Computed values

Q: What does r²SCAN+U shifted to the HSE06 gap give for PbVF₅ [I4/m, No. 87]?
A: The refractive index at long wavelengths is 1.67, the electronic permittivity is 2.79, the refractive index at 589 nm is 1.70, the birefringence at long wavelengths is 0.029, the birefringence at 589 nm is 0.042 and the Abbe number is 37.

Task: estimate the r²SCAN+rVV10 shifted to the HSE06 gap result for NbRhS₄ [Pmn2₁, No. 31].
Answer: refractive index at long wavelengths 3.73, electronic permittivity 13.9, refractive index at 589 nm 3.82, birefringence at long wavelengths 1.158, birefringence at 589 nm 1.093 and onset of direct absorption at 1 per μm 0.90 eV

Q: What does r²SCAN+rVV10 shifted to the HSE06 gap give for NaIn2I3 [Immm]?
A: The refractive index at long wavelengths is 2.41, the electronic permittivity is 5.83, the refractive index at 589 nm is 2.71, the birefringence at long wavelengths is 0.155, the birefringence at 589 nm is 0.292 and the onset of direct absorption at 1 per μm is 2.40 eV.

Q: What does r²SCAN+rVV10 shifted to the HSE06 gap give for KCaNpBr₆ [P3̄1c, No. 163]?
A: The refractive index at long wavelengths is 1.70, the electronic permittivity is 2.90, the refractive index at 589 nm is 1.73, the birefringence at long wavelengths is 0.033, the birefringence at 589 nm is 0.038 and the Abbe number is 38.

Q: What does r²SCAN+rVV10 shifted to the HSE06 gap give for ordered Mg₀.₇₅Cd₀.₂₅Se [P4̄3m, No. 215]?
A: The refractive index at long wavelengths is 2.17, the electronic permittivity is 4.73, the refractive index at 589 nm is 2.28, the Abbe number is 14, the onset of direct absorption at 1 per μm is 3.05 eV and the calculated onset above band gap is 0.02 eV.

Task: estimate the r²SCAN+rVV10 shifted to the HSE06 gap result for RbCuRuCl₆ [C2, No. 5].
Answer: refractive index at long wavelengths 2.09, electronic permittivity 4.36, birefringence at long wavelengths 0.433, birefringence at 589 nm 1.427, onset of direct absorption at 1 per μm 1.80 eV and calculated onset above band gap 0.06 eV

Task: estimate the r²SCAN shifted to the HSE06 gap result for Tl3ReClF6 [P4/mbm].
Answer: refractive index at long wavelengths 1.82, electronic permittivity 3.31, refractive index at 589 nm 1.85, birefringence at long wavelengths 0.021, birefringence at 589 nm 0.024 and Abbe number 33

Q: What does r²SCAN shifted to the HSE06 gap + SOC give for AcOAt [P4/nmm]?
A: The refractive index at long wavelengths is 2.23, the electronic permittivity is 4.96, the refractive index at 589 nm is 2.33, the birefringence at long wavelengths is 0.083, the birefringence at 589 nm is 0.105 and the Abbe number is 16.